DFT results

| compound | space group | method | result |
|---|---|---|---|
| TaRhGa | P6_3/mmc | DFT (r2SCAN) | Re(ε) at 633 nm -4.3; imaginary part of the dielectric constant at a wavelength of 633 nm 21 |
| NiNb2O6 (nickel(II) niobate) | P321 | r2SCAN+U | formation energy per atom -2.63 eV/atom |